Simulation summary

Calculations on one Pt adatom on strained Ni(111) (ε_xx = ε_yy = +1.5%) with RPBE (remark: not checked against measurements; the adatom is metastable, as it's lower once it enters or rearranges the surface) yield a lowest hopping diffusion barrier of 0.083 eV.
With PBEsol on r2SCAN geometries, we obtain for the Sb_i defect in Ta4N3 in I4/mmm, no. 139 (vacancy-ordered rock-salt structure) (remark: not checked against measurements) a Sb defect formation energy (reference: elemental bulk Sb) of 7.75 eV.
With r2SCAN+rVV10, we obtain for one H2O molecule in glassy LaAlO3 (static geometry at the minimum-energy site of one simulation cell, centre 2.28 Å from the closest atom of the guest-free glass, closest contact H···O = 1.51 Å) (remark: a learned potential made the glass; for the intact gas, which may also react with the glass; a structure isn't fully relaxed) a harmonic wavenumber ν̃ of the 7th highest guest mode in a rigid glass matrix of 350 cm-1, a harmonic wavenumber ν̃ of the 8th highest guest mode in a rigid glass matrix of 320 cm-1 and a harmonic wavenumber ν̃ of the 9th highest guest mode in a rigid glass matrix of 180 cm-1.
With rev-vdW-DF2//r2SCAN+rVV10, we obtain for the etch step (*Si)3Si(CH3) + HF(g) + H2O(g) → (*Si)2SiF(CH3) + *SiH + H2O(g) (HF breaking the Si-Si back bond, with H2O as the proton's relay) on slab of Si(111) in which every first-layer atom is bonded to one CH3 (in-plane cell area of 1.15 nm²) (remark: not checked against measurements; a better way to the gas may need less) a desorption energy of the gas-phase product of 0.21 eV.
With RPBE, we obtain for intragranular diffusion of Re in bulk Mo (remark: the same calculation in r2SCAN missed its lab check) a Re_Mo–V_Mo pair migration barrier of 1.44 eV.
Calculations on indium monoarsenide in F-43m, no. 216 (stretched along [211], otherwise unconstrained) with r2SCAN meta-GGA (remark: not checked against measurements) yield an engineering tensile strain at peak stress of 20 %.
With r2SCAN meta-GGA, we obtain for lanthanum diffusion via vacancies in iridium monosilicide in Pnma, no. 62 (substitutional on the Si site, paired with a Si vacancy, b < a < c setting) (remark: not checked against measurements; may not be converged with the cell's size; the host rearranges differently round the pair and the lone vacancy; in the lowest pair an atom of Ir has filled the Si vacancy and left its own site empty) a solute–vacancy binding energy (positive = attractive) of 2.70 eV.
Calculations on the reaction SiH3CH3* → CH3* + SiH3* on Si-terminated CoSi2(111) precovered with 1.3 iPr-amd per nm² (1.49 nm² cell, iPr-amd: N,N'-diisopropylacetamidinate) with RPBE//rev-vdW-DF2 (remark: the reactant is unbound in this method, so this means little) yield an intrinsic activation energy of the surface step, from the adsorbed reactant of 2.83 eV.
With r2SCAN on HSE06 geometries, we obtain for a S_O-V_Zn pair in zinc monoxide (charge +1, spin 1/2, about C1 symmetry, nucleus: S with 1 O at 1.63 Å and 2 Zn at 2.42 to 2.69 Å, part of the defect and with the most spin) a ³³S nuclear quadrupole coupling constant of 42.7 MHz and a spin density integrated over the atom's Voronoi cell of 0.433 electrons.
Calculations on V_O near the a-Al2O3/bixbyite-In2O3(001) interface (in the amorphous Al2O3, 0.0 Å away from interface 2) with TASK (remark: one site in one model; the defect moves or rebonds away from this site; includes a wider rearrangement of the stack; a lower structure may be missing; the same calculation in HSE06 missed its lab check) yield a thermodynamic charge transition level ε(+2/0) above the valence-band maximum of bixbyite In2O3 of 2.04 eV.
Calculations on polar orthorhombic (Pca21) ZrO2 with Sr on 6.25% of the cation sites and compensating vacancies on 3.12% of the O sites ((001) film, 0% biaxial strain, Zr30Sr2O62 SQS cell, homogeneous polarization switching via Pbcm with O crossing the cation planes) with r2SCAN meta-GGA (remark: not checked against measurements) yield a polarization switching barrier of 129.7 meV per formula unit, an energy difference between the reversed and initial states at fixed dopant positions of 0.1 meV per formula unit and a c-axis spontaneous polarization, half the polarization change on switching of 63.5 μC/cm2.
With r2SCAN meta-GGA, we obtain for a Ga atom (bonded to 4 O; 3.77 Å from the defect) at interstitial H (charge +1; as a hydroxyl; nearest metals Zn at 2.3 Å, Zn at 2.4 Å, Zn at 2.4 Å, Zn at 2.6 Å and Ga at 3.6 Å) in a-GaZnO (Ga:Zn = 1:1) (remark: such values missed their lab check; a learned potential made the glass) a nuclear quadrupole coupling constant C_Q of ⁷¹Ga of 6.6 MHz and a quadrupole asymmetry parameter η of 0.61.